First-principles data

Q: What does DFT-LDA give for the (110) surface of ScNi5Al4 (space group P4/mmm) (4.1 Å film)?
A: The calculated energy gap is 0.00 eV.